[r2SCAN meta-GGA] LaRu2 [P6/mmm]: basal-plane ρλ = 10.39 10⁻¹⁶ Ω m², ρ × λ parallel to the c axis = 25.15 10⁻¹⁶ Ω m²